First-principles data

Calculations on TaPt9Ga2 intermetallic (P4/mmm, no. 123) with r²SCAN yield a mean Bader basin volume V_Bader of Ta of 11.3 Å³, a mean Bader basin volume V_Bader of Pt of 16.6 Å³ and a mean Bader basin volume V_Bader of Ga of 10.6 Å³.
Calculations on As1 Fr2 Li1 S4 (Cmc21, no. 36) with r2SCAN+rVV10 yield an energy above the ground-state hull of 0.0 meV per atom, a ρ of 4.46 g/cc and a formation enthalpy with spin-orbit coupling of -1.028 eV atom⁻¹.
With r²SCAN, we obtain for Zr3Ge (I-4) a 16 component of the elastic stiffness tensor in Voigt notation of 2.7 GPa.
With r²SCAN, we obtain for Ta2V3Si4 (tantalum vanadium silicide) (P21/c, no. 14) a N(EF) of 0.62 per eV per atom.
Calculations on C10H28Co2N2O18 (P-1) with r2SCAN+U+rVV10 shifted to the HSE06 gap yield a direct-transition absorption onset at α = 1 × 10⁴ cm⁻¹ of 5.29 eV, a calculated optical absorption onset relative to Eg of 0.34 eV, a direct-transition absorption onset at α = 10 × 10⁴ cm⁻¹ of 6.88 eV, a direct contribution to the absorption coefficient at 589 nm of 0.00 per μm and an ideal solar cell efficiency η (thickness L = 0.5 μm, direct absorption) of 0.0 %.
With r²SCAN, we obtain for TaV2Al4 (I4/mmm) a free-carrier plasma energy without interband screening of 2.27 eV, a minimum unscreened plasma energy over polarizations of 1.95 eV, a lowest-energy plasmon of 17.69 eV, an absorptance averaged over the solar spectrum in the opaque limit of 49 %, a T_lum (film thickness 10 nm) of 19 % and a width of the hyperbolic frequency range of 0.00 eV.
Calculations on NaUVO6 (sodium uranium vanadium oxide) (P21/c, no. 14) with HSE06 yield a calculated Eg (direct) of 3.85 eV, a bandgap calculated with spin–orbit coupling (SOC) of 3.63 eV and a calculated SOC-corrected minimum direct gap of 3.63 eV.
Calculations on Co3Ni intermetallic (R-3m, no. 166) with r²SCAN yield a lightness in the CIE L*a*b* color space of 83, an a* value of 2, a CIE b* of 3 and a CIELAB chroma C* of 4.
Calculations on ThCu4Si3 (thorium copper silicide) (P4/mmm, no. 123) with r²SCAN yield a volume per atom of 15.5 Å³/atom.
With r²SCAN, we obtain for Hf2RhZn intermetallic (P4/mmm, no. 123) a N(EF) of 0.59 per eV per atom.
With r²SCAN, we obtain for HfTiSi (hafnium titanium silicide) (P4/nmm, no. 129) a DOS at EF with SOC of 0.46 per eV per atom and a spin-orbit-corrected cohesive energy E_coh of 5.89 eV atom⁻¹.
With r2SCAN+rVV10, we obtain for Br6 Ge2 K1 Na1 (C2/c, no. 15) a mean Bader basin volume V_Bader of K of 22.1 Å³, a mean Bader basin volume V_Bader of Na of 11.1 Å³, a mean Bader basin volume V_Bader of Ge of 21.5 Å³ and a mean Bader basin volume V_Bader of Br of 38.3 Å³.
Calculations on Tl2LaCu3F12 (thallium lanthanum copper fluoride) (P-1, no. 2) with r2SCAN+U yield a volume per atom of 14.8 Å³/atom.
With r²SCAN, we obtain for Sc4Pt2ZnGa (R-3m) a modulus of rigidity of 48.5 GPa, an E of 128 GPa, a Poisson coefficient of 0.32, a ρ of 8.10 g/cc, a bulk modulus of 116 GPa and a universal elastic anisotropy index of 0.43.
With r²SCAN, we obtain for HfZr2Sn intermetallic (P4/mmm, no. 123) a Zr NQCC (absolute value) of 29.5 MHz, a Zr NQR frequency ν_NQR (highest line) of 8.75 MHz, a Vzz(Sn) of -1.66 ×10²¹ V/m² and a quadrupole asymmetry parameter for tin of 0.00.
Calculations on Co2Pd4As3 (cobalt palladium arsenide) (Amm2, no. 38) with r²SCAN yield a free-carrier plasma energy without interband screening of 3.23 eV, a minimum unscreened plasma energy over polarizations of 2.35 eV, a lowest-energy plasmon of 19.00 eV, an absorptance averaged over the solar spectrum in the opaque limit of 44 %, a T_lum (film thickness 10 nm) of 22 % and a width of the hyperbolic frequency range of 0.00 eV.